theta-alumina, pair made of the H interstitial and F incorporated on the O sublattice, q = +1, S = 1/2, 3-fold coordinated O site with a mean Al–O distance of 1.83 Å, approximate C1 symmetry; r²SCAN on HSE06 geometries (remark: this charge is never the stable one); total spin population on the Al atoms: 0.08 electrons; total spin population on the F atoms: 0.03 electrons; total spin population on the H atoms: 0.50 electrons; total spin population on the O atoms: 0.39 electrons
C dangling bond (backed by three Si) with the C replaced by N, near the interface of Al2O3 on 4H-SiC(0001), 1.0 Å deep in 4H-SiC, interface 2, C-face (000-1) 4H-SiC/Al2O3; HSE06 (remark: one site in one model; not checked against measurements); passivation reaction energy (negative if exothermic) exchanging atoms with N2 molecules and graphite (Fermi level at mid-gap of 4H-SiC): -3.07 eV
perovskite BaZrO3 supercell of 8 formula units with 1 Zr vacancy and 2 O vacancies, lowest-energy ordering sampled, stress-free Pm structure, pseudocubic axes labeled so that a ≤ b ≤ c; PBEsol on r²SCAN+rVV10 geometries (remark: this method missed its lab check); electronic contribution to the permittivity along a: 4.63; high-frequency dielectric constant along b: 4.63; c-axis electronic dielectric constant: 4.61
W(OH)F5 + H2O → W(OH)2F4 + HF (gas-phase protonolysis); PBE0-D3(BJ)//ωB97X-D3(BJ) (remark: the same calculation in ωB97M-V missed its lab check on transition metals' reaction enthalpies); ΔrH(298 K): 19.1 kJ/mol